Simulation summary

tetragonal AlCaGePt₂ (space group P4/nmm, #129) by DFT (PBEsol) => formation energy -0.92 eV per atom
tetragonal AuNbRh(110) (space group I4mm, #107), 11.9 Å film by DFT (PBEsol) => work function 4.94 eV